compound, symmetry, theory, absorption of a small sphere in water (400 to 700 nm) [μm²/μm³], absorption of a small sphere in water (700 to 1350 nm) [μm²/μm³]
BaTl2Sb, P4mm, r2SCAN+rVV10, 10, 2.7
MnNi6Rh, P4/mmm, DFT (r2SCAN), 13, 3.6
SrPtAg, P21/c, DFT (r2SCAN), 20, 8.1
HfZrO, P21/c, DFT (r2SCAN), 13, 5.3
LuHfH4, P4/mmm, DFT (r2SCAN), 20, 9.5
Sr2CuAg3, Fmmm, DFT (r2SCAN), 30, 9.3
Sr2Pd2ZnAl, Ibam, DFT (r2SCAN), 34, 4.0
YMg8Ag4, I4/mmm, DFT (r2SCAN), 20, 3.2
ZrTaCr, Imma, DFT (r2SCAN), 13, 3.6
Ag8ZnGa2, C2/m, DFT (r2SCAN), 18, 2.1
Y3RhIn3Ge2, P-62m, DFT (r2SCAN), 11, 3.0
Ti4Mo3Ir, Pmmm, DFT (r2SCAN), 12, 4.6
Sc3Ir4In, R-3m, DFT (r2SCAN), 19, 4.5
Pd2Au5In, Pbam, DFT (r2SCAN), 23, 3.5
BiZrS2, C2/c, DFT (r2SCAN), 24, 11
Mg3Ni4In, P4/mmm, DFT (r2SCAN), 23, 6.3
Th6Si2PTe3, C2/m, r2SCAN+rVV10, 13, 12
ScPt2Ga2, P21/m, DFT (r2SCAN), 13, 6.3
Ca2LaGa3, Cmmm, DFT (r2SCAN), 18, 5.6
ZrCo4Pt, F-43m, DFT (r2SCAN), 13, 3.7
Ca3RhN3, P63/m, DFT (r2SCAN), 6.0, 5.6
Y8C3O2, C2/m, DFT (r2SCAN), 20, 10
Zr6ZnGa5, Immm, DFT (r2SCAN), 14, 6.1
SrLaCuSi3, Fmmm, DFT (r2SCAN), 12, 6.6
ScCo2Ni4, I4/mmm, DFT (r2SCAN), 12, 4.0
V2WMoC3, Cm, DFT (r2SCAN), 12, 4.2
SrLaN4, C2, DFT (r2SCAN), 45, 9.8
HfTa3Ga2, Fmm2, DFT (r2SCAN), 13, 4.6
ordered ScSb0.5P0.5, R-3m, DFT (r2SCAN), 11, 6.6
YScZn4, P6/mmm, DFT (r2SCAN), 26, 6.3
Sr2Rh4IrSn3, P-4m2, DFT (r2SCAN), 20, 5.5
Zr3NbZn2, Cmmm, DFT (r2SCAN), 13, 5.5